Simulation summary

We ran r²SCAN on orthorhombic BaAg2P4 (space group Fddd) and found that its minimum P–P interatomic distance is 2.16 Å, its dNN(Ag–P) is 2.55 Å and its dNN(Ba–P) is 3.26 Å.

We ran r²SCAN on monoclinic Ba2Ga2Ge (space group C2/m) and found that its minimum Ga–Ga interatomic distance is 2.45 Å, its dNN(Ga–Ge) is 2.55 Å, its dNN(Ba–Ga) is 3.46 Å and its dNN(Ba–Ge) is 3.49 Å.

When triclinic C7H5ClN4 (space group P-1) is calculated with r2SCAN+rVV10, the dNN(C–H) is 1.08 Å, the dNN(C–N) is 1.32 Å, the minimum N–N interatomic distance is 1.33 Å and the dNN(C–Cl) is 1.73 Å.

When tetragonal FePtAl2 (space group P4/mmm) is calculated with r²SCAN, the dNN(Fe–Al) is 2.62 Å and the dNN(Pt–Al) is 2.62 Å.

When orthorhombic La2NiRhSi4 (space group Amm2) is calculated with r²SCAN, the dNN(Ni–Si) is 2.36 Å, the dNN(Rh–Si) is 2.36 Å, the minimum Si–Si interatomic distance is 2.42 Å and the dNN(La–Si) is 3.16 Å.

When tetragonal potassium azide is calculated with r²SCAN, the minimum N–N interatomic distance is 1.18 Å and the dNN(K–N) is 2.95 Å.

When orthorhombic CoInO3 (space group Pnma) is calculated with r2SCAN+U, the dNN(Co–O) is 1.92 Å and the dNN(In–O) is 2.13 Å.

When TiV2Al2 (space group P4/mbm) is calculated with r²SCAN, the minimum Al–Al interatomic distance is 2.50 Å, the dNN(V–Al) is 2.53 Å and the dNN(Ti–Al) is 2.72 Å.

We ran r2SCAN+rVV10 on orthorhombic K3NaTe4 (space group Immm) and found that its minimum Te–Te interatomic distance is 2.78 Å, its dNN(Na–Te) is 3.04 Å and its dNN(K–Te) is 3.53 Å.

We ran r2SCAN+U on AgCuPu2O8 (space group P-1) and found that its dNN(Pu–O) is 1.87 Å, its dNN(Cu–O) is 1.92 Å and its dNN(Ag–O) is 2.03 Å.

When hexagonal Hf4C3S (space group P63/mmc) is calculated with r²SCAN, the dNN(Hf–C) is 2.23 Å and the dNN(Hf–S) is 2.67 Å.

When Ca2NiGa2 (space group C2/m) is calculated with r²SCAN, the dNN(Ni–Ga) is 2.39 Å and the dNN(Ca–Ga) is 3.05 Å.

When orthorhombic Y2MnIr2 (space group Immm) is calculated with r²SCAN, the dNN(Mn–Ir) is 2.62 Å and the dNN(Y–Ir) is 2.92 Å.

We ran r²SCAN on cubic NbFeOsAl (space group F-43m) and found that its dNN(Fe–Al) is 2.63 Å, its dNN(Nb–Fe) is 2.63 Å and its dNN(Nb–Os) is 2.63 Å.

When tetragonal Y5Zn2Sb (space group I4/mcm) is calculated with r²SCAN, the dNN(Y–Zn) is 3.00 Å and the dNN(Y–Sb) is 3.21 Å.

We ran r2SCAN+rVV10 on monoclinic Sr2CaSnS4 (space group P2/m) and found that its dNN(Ca–S) is 2.89 Å, its dNN(Sn–S) is 2.93 Å and its dNN(Sr–S) is 2.96 Å.

We ran r2SCAN+rVV10 on triclinic C14H18N6 (space group P-1) and found that its dNN(C–H) is 1.09 Å, its minimum N–N interatomic distance is 1.14 Å and its dNN(C–N) is 1.50 Å.

When Ag7InF12 (space group R-3) is calculated with r²SCAN, the dNN(In–F) is 2.09 Å and the dNN(Ag–F) is 2.14 Å.

We ran r²SCAN on trigonal Cs3NaNp2O9 (space group P-3m1) and found that its dNN(Np–O) is 1.93 Å, its dNN(Na–O) is 2.59 Å and its dNN(Cs–O) is 3.08 Å.

We ran r2SCAN+U on orthorhombic Sr2MnGaO5 (space group Fmmm) and found that its dNN(Ga–O) is 1.84 Å, its dNN(Mn–O) is 1.90 Å and its dNN(Sr–O) is 2.39 Å.

When monoclinic Ta2PtTe6 (space group C2/m) is calculated with r2SCAN+rVV10, the dNN(Pt–Te) is 2.62 Å and the dNN(Ta–Te) is 2.80 Å.

We ran r²SCAN on Ba2Zn3Al5 (space group Ibam) and found that its dNN(Zn–Al) is 2.66 Å and its dNN(Ba–Zn) is 3.39 Å.

We ran r²SCAN on trigonal Rb3SrMg2F9 (space group P-3m1) and found that its dNN(Mg–F) is 1.98 Å, its dNN(Sr–F) is 2.36 Å and its dNN(Rb–F) is 2.96 Å.

We ran r2SCAN+U on cubic Fr2UI6 (space group Fm-3m) and found that its dNN(U–I) is 3.02 Å and its dNN(Fr–I) is 4.29 Å.